At the r²SCAN+rVV10 level, initially unpassivated, dimerized silicon (100) in the buckled p(2×2) structure, after adsorbing 5.1 chlorine atoms per nm² (periodic surface cell, 1.18 nm² in area) (remark: from a provisional projection) shows an avg. ICOHP (Si–Si back bonds, intact), before modification, surface Si binding 1 added Cl of -5.59 eV and an average back-bond ICOHP to Si after surface modification (unbroken bonds, surface Si with 1 added Cl) of -5.29 eV.